Simulation summary

1. Cl1 Mg2 Mo1 N2 in P-6m2: rSCAN DOS near EF (about ±0.2 eV) 0.429 states/eV per atom
2. Co1 Ge1 Ni5 Si2 in Amm2: revPBE DOS near EF (about ±0.2 eV) 0.519 states/eV per atom
3. Pb1 Si3 Sn6 in Cm, -4.5% axial strain in the [100] direction: r2SCAN DOS near EF (about ±0.2 eV) 0.035 states/eV per atom, E_strained − E_unstrained 18.42 meV atom⁻¹, longitudinal stress in uniaxial tension (+) or compression (−) -4.216 GPa
4. Mo1 N3 V1 Zr1 in P3m1, at a pressure of 4.5 GPa: PBE DOS near EF (about ±0.2 eV) 0.591 states/eV per atom